Crystal & Symmetry & Case & Method & Remark & Result \\
\hline
Pd2Si & #189 & randomly distributed Si_Pd substitutional defects, concentration 18% on the palladium sublattice, 12.2 per 100 sites overall & DFT (PBEsol) & the lattice partly rebuilt itself on relaxing; a cell changed shape, which a film might not allow & shortest Si–Si distance 2.31 angstrom; shortest Si–Pd distance 2.32 angstrom; shortest Pd–Pd distance 2.63 angstrom \\
amorphous In-Ga-Zn oxide (In:Ga:Zn = 5:1:3) & - & O atom (bonded to 2 In and 2 Zn; 3.86 Å from the defect) at interstitial H (charge +1; as a hydroxyl; nearest metals Zn at 2.4 Å, In at 2.5 Å, In at 2.8 Å, In at 3.0 Å and In at 3.1 Å) & DFT (r2SCAN) & such values missed their lab check; a learned potential made the glass & C_Q(¹⁷O) -1.28 MHz; quadrupole asymmetry parameter η 0.77 \\
3C-SiC & F-43m & Sc on Si's site, charge -1, no free-carrier scattering & r2SCAN + T-matrix and Boltzmann transport & this method missed its lab check on dopants that give free carriers; the defect's scattering is probably a little low; may not be converged in the phonon mesh & lattice thermal conductivity (LTC) with 1 × 10^17 defects/cm^3 at room temperature 504 W/(m K); k_L (300 K, defect conc. 1e18 cm⁻³) 491 W/(m K); lattice thermal conductivity κ_l (300 K, 1e19 defects/cm³) 417 W/(m K); k_ph (300 K, defect conc. 1e20 cm⁻³) 258 W/(m K); phononic thermal conductivity at room temperature with 1 × 10²¹ defects per cubic centimetre 119 W/(m K) \\
Y,Sc-codoped polar orthorhombic (Pca2_1) HfO2 with Y on 3.12% and Sc on 3.12% of the cation sites and compensating vacancies on 1.56% of the O sites & - & fully relaxed Hf30YScO63 supercell, one special quasi-random structure & r2SCAN+rVV10 & - & one third of the trace of the static dielectric tensor at fixed strain 20.8; static dielectric constant along the long a axis at fixed strain 18.5; clamped static relative permittivity along b 22.2; static relative permittivity ε_r along the polar c-axis at constant strain 21.6 \\
anatase cell of 8 TiO2 units in which tungsten replaces 1 of the titanium atoms and nitrogen replaces 2 of the oxygen atoms & - & lowest-energy configuration found, relaxed at zero stress, space group Cm, ideal anatase axes a ≤ b, single domain, clamped, 0 K & r2SCAN+rVV10 with PBEsol's Born charges and ε∞ & this method missed its lab check & isotropic average of the static dielectric tensor 44.9; static dielectric tensor component ε_aa 50.8; zero-frequency dielectric constant for E ∥ b 56.1; static dielectric constant along c 27.9 \\
ordered In0.75Al0.25As & #215 & substitutional Ge impurity at the In site (Ge_In), atomically ordered alloy, growth limit most favourable to defect formation, germanium and indium chemical potentials of 0 and -0.61 eV, respectively, measured from the elements & r2SCAN+rVV10 with HSE06 band edges + a hydrogenic model with r2SCAN's band mass & not checked against measurements & E_f(q = 0, E_F = E_VBM) 0.69 eV \\
phosphorus at the coincidence-lattice interface of iridium (111) with the (0001) face of β-phase Si3N4 & - & Γ = 1/1.60 atoms/nm², 25:3 interface supercell, twisted by 30°, Si3N4 lattice strained 3.2% and 3.2% & DFT (r2SCAN) & not checked against measurements; an idealized interface, with no sites tried inside the Si3N4 & fracture-surface segregation energy of a solute in Ir, from a bulk substitutional site to the Ir fracture surface, negative if bound -3.62 eV \\
C40 VSi2(0001) / 7 atomic planes of N-terminated rock-salt TiN(111) / C40 VSi2(0001) junction & - & lowest layer named first, shared in-plane supercell holding 3:7:3 surface cells, peak strain 0.6%, angle between close-packed rows across the lower interface 18°, across the upper 18° & r2SCAN + Landauer transport & this method missed its lab check on sharp joins of pure metals; an idealized interface; its magnetic state is unsure; a lower structure may exist & AR 8.63 fΩ m²; R̄ 77.2 %; Landauer conductance per unit cross-sectional area 0.08949 ×10¹⁵ S/m² \\
gaseous GaH2(NHtBu) & - & name: (tert-butylamido)dihydridogallium & r2SCAN-D4//ωB97X-D3(BJ) & not checked against measurements & adiabatic IE 7.93 eV \\
electron-impact cracking of WClBr2 gas to WClBr⁺ + Br + 2e⁻ & - & - & CCSD(T)//ωB97X-D3(BJ) & not checked against measurements & thermochemical threshold at 0 K 11.65 eV \\
CSn3Zr5 & #193 & after r2SCAN structural relaxation & r2SCAN + Boltzmann transport with a constant mean free path & this method missed its lab check; so anisotropic that a polycrystal's value can lie far from the mean & ordinary Hall coefficient R_0 at 295 K in a weak field parallel to a (negative for electron-like carriers) -2.08 ×10⁻¹⁰ m³/C; 295 K low-field ordinary Hall coefficient (B along c, electrons negative, holes positive) -8.36 ×10⁻¹⁰ m³/C; ordinary Hall effect (OHE) coefficient averaged over orientations at 295 K (weak field, negative for electrons) -4.18 ×10⁻¹⁰ m³/C \\
monoclinic HfO2 & P21/c & F on O's site next to interstitial H, on the O site with 3 Hf neighbours at a mean 2.08 Å, net spin 1 μB at charge +1 and 0 μB at charge 0, in a metastable form at charge 0 & DD-r2SCAN & one charge is never the lowest (negative U); a lower electronic state was found; such values missed their lab check & vertical optical ionization energy, electron to the conduction band, initial charge state 0 1.43 eV \\